| formula | space group | functional | surface formation energy [J/m^2] |
|---|---|---|---|
| BrCa2N(0001) surface | R-3m, rhombohedral | r²SCAN+rVV10 | 0.69 |